Compound	System	Theory	Remark	Ea from the adsorbed reactant [eV]
reaction MoCp(CO)2* → Mo(CO)2* + (Cp)* on Mo(110)	-	rev-vdW-DF2	this method missed its lab check; a much lower path may exist; DFT didn't follow the whole path	1.70
reaction Ru(CH2CHCHCH2)(PhEt)* → Ru(CH2CHCHCH)(PhEt)* + H* on Ru(0001) precovered with 1.3 PhEt per nm²	1.59 nm² cell, PhEt: ethylbenzene	RPBE//rev-vdW-DF2	the reactant is unbound in this method, so this means little	0.67